Simulation summary

| Formula | Symmetry | System | Theory | Remark | Result |
|---|---|---|---|---|---|
| bixbyite indium(III) oxide | No. 206 | Re_{In}, In site in a shell of 6 O, mean radius 2.19 Å, charge states +3 and +2 with net moments of 1 μB and 2 μB respectively | HISS | this method missed its lab check | E(3+/2+) - E_VBM 1.86 eV; E_CBM - E(3+/2+) 1.69 eV |
| amorphous Ga-Zn oxide (Ga:Zn = 1:5) | - | Ga atom (bonded to 4 O and 1 H; to 4 O without the defect; 1.79 Å from the defect) at an O vacancy with one H 2.5 Å away (charge -1; as H on metal; the missing O was bonded to 1 Ga and 3 Zn; the metals nearest to the vacant site are Ga at 1.6 Å, Zn at 1.6 Å, Zn at 1.7 Å, Zn at 2.5 Å and Ga at 3.2 Å) | r2SCAN | such values missed their lab check; a learned potential made the glass; metals trap two of the electrons, and in HSE06 such forms are almost never as stable as charge +1 | quadrupole interaction constant C_Q of the ⁷¹Ga nucleus 21.6 MHz; EFG asymmetry parameter η 0.62 |
| TaSi2 | P6222 | Nb migration by the vacancy mechanism, on Ta's site, paired with a vacancy of Ta | PBEsol on r²SCAN geometries | the same calculation in r2SCAN missed its lab check; an upper bound | diffusion activation energy at constant vacancy concentration 5.56 eV |
| dissociation of Al(C2H5)3* into Al(C2H5)2* and C2H5* on the Al/Co-terminated CoAl(110) surface precovered with 17.6 Co atoms per nm² | - | simulation cell of 0.91 nm² in the surface plane | optB88-vdW//rev-vdW-DF2 | the same calculation in rev-vdW-DF2 missed its lab check on clean surfaces' barriers; an adsorbed state may be short-lived; it may split as it lands; the barrier may be far too high, as the path may not begin at the reactant's lowest pose; the barrier may be far too high, as the top wasn't joined to the reactant; the barrier may be too low, as DFT didn't follow the whole path; no saddle, as the path falls straight to the products | activation energy along the proposed path, from the adsorbed reactant 0.88 eV |
| an O vacancy with added N near the interface of amorphous HfO2 on amorphous InGaZn4O7 | - | 1.8 Å into the amorphous InGaZn4O7 from interface 1 | TASK | one site in one model; the glass itself may hold the carrier; the defect moves or rebonds away from this site; includes a wider rearrangement of the stack; the same calculation in HSE06 missed its lab check | Et − Ev (+5/+4), a-InGaZn4O7 0.32 eV; Et − Ev (+4/+3), a-InGaZn4O7 0.92 eV |
| interstitial H in amorphous InGaZnO4 of low density (5.24 g/cm³) | - | 168-atom sample no. 5 | r²SCAN + transition-state theory | a learned potential made the glass; the activation energy is too high, to judge by measurements | log D (base 10, D in cm²/s) for the +1 charge state at 100 °C -14.7; log D (base 10, D in cm²/s) for the +1 charge state at 200 °C -11.9; log D (base 10, D in cm²/s) for the +1 charge state at 300 °C -10.2; log D (base 10, D in cm²/s) for the +1 charge state at 400 °C -9.0 |
| tetragonal (P42/nmc) Hf0.5Zr0.5O2 with Na on 6.25% of the cation sites and compensating vacancies on 4.69% of the O sites | - | stress-free, one quasi-random Hf15Zr15Na2O61 cell | r²SCAN+rVV10 | not checked against measurements; the tetragonal cell is distorted, and is tetragonal only on average | smallest pseudocubic lattice constant 5.093 Å; intermediate pseudocubic lattice parameter 5.096 Å; pseudocubic long-axis length 5.121 Å |
| diamond cubic silicon | No. 227 | Ga_{Si}-Au_{Si}, charge +1, spin 1/2, about Cs symmetry, nucleus: Au with 3 Si at 2.42 to 2.44 Å and 1 Ga at 2.64 Å, part of the defect, 2.42 Å from the atom with the most spin | r²SCAN on HSE06 geometries | - | atomic spin population (Voronoi partitioning) 0.149 electrons |
| Al3Sc (L12, Cu3Au structure type), Σ5 (310)[001] symmetric tilt GB, Ni on Al site | - | Al substitutional site, 0.4 Å off the boundary plane, 1 solute/1.06 nm² | r2SCAN | not checked against measurements | energy of the segregated solute minus that of the solute on a substitutional site in bulk Al3Sc -0.71 eV |
| reaction Mo((CH3)3CN)2Cl2* → Mo(CH3C(CH2)(CH3)N)((CH3)3CN)Cl2* + H* on Mo(110) precovered with 5.7 CH3 per nm² | - | simulation cell of 1.75 nm² in the surface plane | RPBE//rev-vdW-DF2 | a ligand has nearly left the adsorbed molecule; the reactant is unbound in this method, so this means little | activation energy (Ea) relative to the adsorbed reactant state 1.19 eV |
| theta-aluminum oxide | - | V_{Al}, Al site in a shell of 4 O, mean radius 1.77 Å, charge states +1 and 0 with net moments of 2 μB and 3 μB respectively | DD-r²SCAN | the spin is unsure; from an extrapolated curve; such values missed their lab check | E_rel (q = 0, from the q = +1 geometry) 7.10 eV |
| non-crystalline Na2Si2O5 | - | reaction Na-O + H2 → Na-H + H-O of one molecule with one Na-O bond, at one 2.41 Å bond picked for a low transition state, with the attacked Na bonded to 4 O, and the leaving O to 1 Si and 4 Na at angles of 76°, 89°, 112° and 137° to the bond, in the product | r²SCAN+rVV10 | a learned potential made the glass; other bonds change too | attacked-Na Bader charge 0.86 e; leaving O Bader charge -1.50 e; q_Bader(attacking H of the molecule) -0.74 e; q_Bader(transferred H) 0.64 e |
| zinc-blende GaSb | F-43m | Rh on Ga's site | DD-RSH-CAM | an unsure finite-size correction; a lower state may be missing; unreliable, as a larger cell changes the relaxation energy greatly | reorganisation energy λ for electron capture by a centre of charge 0 0.14 eV; average vibrational quantum for electron capture by a centre of charge 0 17 meV |
| H3O⁺-driven hydrolytic Si–O bond breaking in aqueous solution for Si(CH2OH)(OH)2–OSiH3, a cluster model of a low-k film or silane monolayer | - | 3 extra explicit H2O, [etchant] = 1 M, associative pathway | r²SCAN-D4/SMD//B3LYP-D4 | this method missed its lab check; in ωB97M-V/SMD it lies below a neighboring minimum, so is no barrier from that side; probably too high, as the hydronium must stay beside the bond | G(TS1) − ΣG(isolated reactants) at 25 °C (Si–O bond formation and 2 H transfers) 71.2 kJ mol⁻¹; relative Gibbs energy of TS2 (Si-O cleavage and H transfer, 25 °C, separated reactants = 0) 69.7 kJ mol⁻¹ |
| WF6 adsorbed on bare Ru(10-10) | - | coverage 1.09 per nm², intact | vdW-DF2 | - | shortest W_ads–Ru_surf bond distance 2.81 Å |
| hafnium diboride | No. 191 | interstitial tantalum diffusion | RPBE on r²SCAN geometries | not checked against measurements | energy of the true interstitial relative to the lowest-energy configuration, in which it occupies a host site 0.00 eV |
| Ge(100)-(2×1), with one Cl on each dimer atom, after replacing 3.1 Cl per nm² by F | - | 1.28 nm² cell | r²SCAN+rVV10 | - | average Bader charge, before surface modification, on surface Ge atoms that receive 1 added F 0.52 e; mean Bader charge of surface Ge bonded to 1 added F, after modification 0.72 e; mean d(Ge–Ge) of intact back bonds, pre-modification, surface Ge receiving 1 added F 2.473 Å; post-modification average Ge–Ge back-bond distance (unbroken bonds) at surface Ge sites with 1 added F 2.472 Å |
| OH-terminated amorphous SiO2 (4.1 OH nm⁻²) | - | band of the N-C stretch of CH2 bonded to C and N (mixed with the N-C stretch of CH3 bonded to N; C-C stretch of CH3 bonded to C; the 2nd highest in wavenumber of 3 such; one mode per cell) at the reacting site before the step O-H* + O-Hf(NEtMe)3* → (O)2Hf(NEtMe)2* + HNEtMe (earlier: Hf(NEtMe)4 binds at O-H and loses NEtMe as HNEtMe), lateral cell size 1.5 nm² | rev-vdW-DF2 | one small patch, and a learned potential made the glass | mean bond distance of the stretching bonds 1.462 Å |
| a-InZnO (In:Zn = 1:1) | - | In atom (with a share of the trapped electrons; neighbours O at 2.09, 2.38, 2.38, 2.39 and 2.48 Å; nearest metal Zn at 2.75 Å; 2.98 Å from the defect) at interstitial H (charge -1; as a hydroxyl; nearest metals Zn at 2.4 Å, Zn at 2.5 Å, Zn at 2.8 Å, Zn at 2.8 Å and Zn at 2.8 Å) | r2SCAN | not checked against measurements; a learned potential made the glass; it may ionize in a larger cell; metals trap two of the electrons, and in HSE06 such forms are almost never as stable as charge +1; without the cell's charged background, about 0.2 eV higher per unit of positive charge; with the core hole its sign may differ | initial-state chemical shift of the In 1s binding energy from its mean in the defect-free film 0.28 eV; initial-state indium 1s core-electron binding energy minus that of the same atom without the defect -0.01 eV |
| SrF2(111) | - | reaction Sr* + 2 F* + PMe3(g) → Sr vacancy + SrF2(PMe3)(g) at a top Sr atom (originally bonded to 7 F), 1.29 nm² cell | ωB97M-V//r²SCAN+rVV10 | not checked against measurements | overall reaction energy, normalized per atom removed 6.13 eV |
| intermediate in the gas-phase formation of AlClF2 and SnCl3F from AlF3 and SnCl4 via ligand exchange | - | spin singlet, original and newly formed bonds coexisting | ωB97X-D3(BJ) | - | d(Sn–F) for the bond formed by the reaction 2.29 Å; Mayer bond order (MBO) of the Sn–F bond created during the reaction 0.26 |
| ionization equilibrium [Sn(C2H6O7P2)(OH)(H2O)]⁻ ⇌ H⁺ + [Sn(C2H4O7P2)(H2O)2]²⁻ in water | - | ligand, in any protonation state: 1-hydroxyethane-1,1-diphosphonate | r²SCAN-D4/SMD//B3LYP-D4 with no outer waters and a literature proton hydration energy | the same calculation in ωB97M-V/SMD missed its lab check; the method's mean absolute error on like measurements is 4.0 log units | −log Ka at 25 °C 8.4 |
| ditungsten carbide | No. 162 | Zr_{W} | RPBE on r²SCAN geometries | not checked against measurements | dissolution energy of Zr with elemental bulk Zr and W as reference states -1.22 eV |
| one Cr adatom at the A step of Co(0001), the step with a square microfacet | - | - | RPBE | functionals disagree on its spin | energy change on moving from the terrace to the foot of the step -0.692 eV |
| molybdenum disilicide | No. 139 | vacancy-mediated migration of hafnium, substitutional on the Mo site, paired with V_Mo | r2SCAN | not checked against measurements; may not be converged with the cell's size | Eb(solute–vacancy), with Eb > 0 for attraction 0.09 eV |
| wurtzite ZnO co-doped with Li (8.33% of cation sites) and Sc (8.33% of cation sites) | - | zero stress, single Zn40Li4Sc4O48 SQS, homogeneous polarization switching via the nonpolar h-BN-like phase | r2SCAN | not checked against measurements | polarisation switching barrier 58.6 meV per formula unit; energy difference between the reversed and initial states at fixed dopant positions -0.8 meV per formula unit; switched charge density along c divided by two (Ps) 76.8 μC cm⁻² |
| gas-phase dissociative ionization e⁻ + BPhCl2 → BPhCl + Cl⁺ + 2 e⁻ | - | - | CCSD(T)//ωB97X-D3(BJ) | not checked against measurements | reaction threshold energy from thermochemistry at 0 K 18.11 eV |
| 4H-silicon carbide | No. 186 | H_{i}-V_{C}, hexagonal C site, spin moment 1 μB in charge state +2 and 0 μB in charge state +1, metastable in charge state +1 | r2SCAN | one charge is never the lowest (negative U); such values missed their lab check | E_rel (q = +2, from the q = +1 geometry) 0.64 eV; Huang–Rhys factor S for relaxation in charge state +2 from the geometry of charge state +1 15; ħΩ (charge +2, +2/+1 configuration coordinate) 38 meV; E_rel (q = +1, from the q = +2 geometry) 0.59 eV; Huang–Rhys factor S for relaxation in charge state +1 from the geometry of charge state +2 13; ħΩ (charge +1, +2/+1 configuration coordinate) 41 meV |
| amorphous In-Ga oxide (In:Ga = 1:2) | - | O atom (bonded to 2 In and 2 Ga; 3.08 Å from the defect) at interstitial H (charge +1; as a hydroxyl; nearest metals Ga at 2.4 Å, In at 2.6 Å, In at 2.7 Å, In at 2.9 Å and Ga at 3.1 Å) | LAK on r²SCAN geometries | such values missed their lab check; a learned potential made the glass | C_Q (e²qQ/h) of ¹⁷O -3.38 MHz |
| a-InZnO (In:Zn = 1:2) | - | 12 O atoms (those within 4 Å of the defect) at an O vacancy holding one H (charge +1; as H on metal; the missing O was bonded to 2 In and 2 Zn; nearest metals Zn at 1.9 Å, In at 2.0 Å, Zn at 2.3 Å, In at 2.4 Å and Zn at 3.3 Å) | r2SCAN | not checked against measurements; a learned potential made the glass; without the cell's charged background, about 0.2 eV higher per unit of positive charge | site-averaged initial-state O 1s CLBE shift relative to the same sites without the defect 0.02 eV |
| zinc-blende gallium arsenide | No. 216 | Pt_{Ga}, charge +1, spin 1, about Cs symmetry, nucleus: As with 4 Ga at 2.45 to 2.46 Å, 6.2 Å from the atom with the most spin, mean of 2 alike, the lower in isotropic coupling's size of 2 such | r²SCAN on HSE06 geometries | the ground state is unsure; sensitive to the k-mesh | quadrupole coupling constant e²qQ/h of ⁷⁵As 9.08 MHz; atomic spin population (Voronoi partitioning) 0.037 electrons |
| hafnia | No. 29 | La_{Hf}-F_{O}, charge +1, spin 1/2, on the O site with 3 Hf at a mean 2.10 Å, about C1 symmetry, nucleus: Hf with 7 O at 2.03 to 2.26 Å, 4.01 Å from the atom with the most spin | r²SCAN on HSE06 geometries | a lower, rearranged state exists; the electron may be partly the host's own | atomic spin population (Voronoi partitioning) 0.007 electrons |